Simulation summary

Zn₃In, film, in (001) orientation,, slab thickness of about 8 Å
functional: HSE12s
density of states within about 0.2 eV of the Fermi level: 0.269 states/eV per atom

LaPdGe₂Si, film, in (100) orientation,, slab thickness of about 11 Å, indexed in the ordered cell, La atoms nearest the surface replaced with Y
functional: rev-vdW-DF2
computed band gap: 0.00 eV

HfTi₃Cr₂Ir₂ (I4mm, #107)
functional: HSE12s
computed band gap: 0.00 eV

dilead trioxide(001) surface (Pnma, #62), slab thickness = 5.9 Å
functional: hybrid DFT (HSE06)
computed band gap: 2.44 eV

Pb₂Hg₂SeS₃ (P3m1, #156)
functional: PET-MAD-S 1.6 (machine-learned potential)
shear modulus (Hill average): 12.37 GPa
Young's modulus (Hill average): 33.90 GPa
elastic constant C11: 66.31 GPa
elastic constant C12: 31.28 GPa
elastic constant C13: 32.27 GPa
elastic constant C33: 68.46 GPa

CsAg2BrCl2 (Cmcm)
functional: DFT (PBEsol)
volume: 30.4 Å³ per atom

RbIrPoO6 (P312)
functional: DFT (PBEsol)
net magnetic moment: 0.22 μB per atom

MnFe₂Co₃(010) surface (Cmmm, #65), slab thickness = 4.0 Å
functional: hybrid DFT (HSE06)
largest spin moment on one atom: 3.925 μB